DFT results

Calculations on Li2CdPbO4 in I-42m with PBEsol yield a frequency of the lowest Γ-point optical mode (negative values denote imaginary frequencies) of 88.92 cm^-1. With rVV10, we obtain for Hf2SnS4Se2 in P-3m1 (+3.6% shear strain between [0001] and [1-100]) a frequency of the lowest Γ-point optical mode (negative values denote imaginary frequencies) of 12.79 cm^-1.